First-principles data

compound  symmetry  theory  remark  bulk modulus divided by modulus of rigidity  compressional wave velocity [km/s]  v<sub>t</sub> [km/s]  average sound velocity [km/s]  Debye temperature [K]  minimum lattice thermal conductivity [W/m-K]
Zr<sub>6</sub>AlSb<sub>2</sub>  P-62m  DFT-r2SCAN  metallic, and in good metals electrons carry most of the heat  1.93  5.31  2.94  3.27  346  0.79
TiVAu  P4/nmm  DFT-r2SCAN  metallic, and in good metals electrons carry most of the heat  2.53  4.46  2.27  2.54  299  0.78
Al<sub>7</sub>Se<sub>10</sub>  R32  r²SCAN+rVV10  -  1.34  3.81  2.33  2.58  261  0.55
TaNb<sub>2</sub>Mo  F-43m  DFT-r2SCAN  metallic, and in good metals electrons carry most of the heat  5.41  4.80  1.85  2.10  242  0.71